DFT results

According to MACE-MPA-0 (machine-learned potential), InGaO3 (indium gallium oxide) in R3c (+3% (0001) biaxial strain, out-of-plane dimension fixed) has an energy relative to the unstrained cell of 25.96 meV/atom and a mean in-plane stress, positive in tension of 11.30 GPa.